r2SCAN run on Fe8V (No. 139), +1.5% (001) biaxial strain (remark: doubtful) finished: total magnetic moment per atom = 1.9 Bohr magnetons per atom
PBEsol run on copper stannate (No. 148) finished: total magnetic moment per atom = 0.2 Bohr magnetons per atom
PBEsol run on As2CrS4 (No. 2) finished: total magnetic moment per atom = 0.0 Bohr magnetons per atom
r2SCAN run on CrCu6Pd2 (No. 12) finished: total magnetic moment per atom = 0.4 Bohr magnetons per atom
HSE06 run on CoNiPb2Zr2 (No. 115) finished: total magnetic moment per atom = 0.2 Bohr magnetons per atom
r2SCAN run on α-nickel molybdate finished: total magnetic moment per atom = 0.3 Bohr magnetons per atom
HSE06 run on NpPd2Si2 (No. 139) (remark: not the ground state) finished: total magnetic moment per atom = 0.8 Bohr magnetons per atom
BLYP run on CrIr2Te4 (C2/m) finished: total magnetic moment per atom = 0.6 Bohr magnetons per atom
PBEsol+SOC run on CoMn2Si3 (No. 65) finished: total magnetic moment per atom = 0.0 Bohr magnetons per atom
PBEsol run on Ag3CoCu4 (No. 10) finished: total magnetic moment per atom = 0.2 Bohr magnetons per atom
r2SCAN run on CCdCr2 (No. 8), magnetic moments in a 120° spiral (remark: doubtful) finished: total magnetic moment per atom = 0.0 Bohr magnetons per atom
r2SCAN run on AlFe6Ge (No. 187), magnetic ordering: ferromagnetic finished: total magnetic moment per atom = 1.9 Bohr magnetons per atom
GAM run on Fe14AlGe (Cmmm) finished: total magnetic moment per atom = 2.2 Bohr magnetons per atom
HSE06 run on vanadium monoselenide (No. 194) (remark: not the ground state) finished: total magnetic moment per atom = 1.5 Bohr magnetons per atom
PBEsol run on Au2Cu2Ni5 (No. 71), -2% (001) biaxial strain finished: total magnetic moment per atom = 0.2 Bohr magnetons per atom
PBEsol run on AsCrIr5 (No. 123), keeping the CrPt5As lattice finished: total magnetic moment per atom = 0.1 Bohr magnetons per atom